Computed values

We ran r2SCANh on Ag1 Cr1 S4 Zr1 (Imma, #74) and found that its formation energy per atom is -1.24 eV atom⁻¹.